Simulation summary

We ran PBEsol on HfTiCu (P4/mmm) and found that its cell volume per atom is 16.5 A^3/atom.
When Ba2SnPbRh2Ge4 (Amm2, #38) is calculated with r²SCAN, the cell volume per atom is 23.4 A^3/atom.